Li<sub>2</sub>Ti<sub>2</sub>(PO<sub>4</sub>)<sub>3</sub> (#60) by HSE06 -> calculated minimum vertical gap between the valence and conduction bands 0.29 eV
ZnSeO<sub>3</sub> (#62) by GW (G₀W₀@r²SCAN) -> calculated minimum vertical gap between the valence and conduction bands 6.13 eV, spectral weight of the quasiparticle peak at the VBM 0.79, spectral weight of the quasiparticle peak at the CBM 0.83, calculated fundamental gap including spin–orbit effects 5.89 eV, calculated lowest direct bandgap including spin-orbit interaction 6.13 eV
cesium platinum antimonide Cs<sub>2</sub>PtSb<sub>2</sub> (#63) by HSE06 -> calculated minimum vertical gap between the valence and conduction bands 1.43 eV, calculated fundamental gap including spin–orbit effects 1.20 eV, calculated lowest direct bandgap including spin-orbit interaction 1.33 eV
Ag(O<sub>2</sub>)F (#20) by HSE06 -> calculated minimum vertical gap between the valence and conduction bands 2.43 eV
Rb2NaTiCl6 (Immm) by HSE06 -> calculated minimum vertical gap between the valence and conduction bands 2.56 eV
barium lanthanum manganese oxide Ba<sub>2</sub>La<sub>2</sub>Mn<sub>4</sub>O<sub>11</sub> (#65) by HSE06 -> calculated minimum vertical gap between the valence and conduction bands 2.44 eV
indium molybdenum oxide In<sub>2</sub>MoO<sub>6</sub> (#136) by HSE06 -> calculated minimum vertical gap between the valence and conduction bands 2.32 eV, calculated fundamental gap including spin–orbit effects 2.32 eV
C<sub>3</sub>H<sub>14</sub>AgClN<sub>6</sub>OS<sub>3</sub> (#2) by HSE06 -> calculated minimum vertical gap between the valence and conduction bands 4.12 eV, calculated fundamental gap including spin–orbit effects 4.10 eV